Calculated properties

r2SCAN gives a neutral Y vacancy in Ca3YPt4 (I4/mmm) (32-atom cell, from the pure elements) (remark: doubtful) a defect formation energy of 4.50 eV.

HSE06 gives the Sn_{Pb}⁰ defect (site 1 of 2) in rhombohedral SnPb3S4 (R-3m) (supercell size: 32 atoms, reference: pure elements) (remark: doubtful: it includes the strain energy of another functional's geometry) a defect formation energy of 0.35 eV.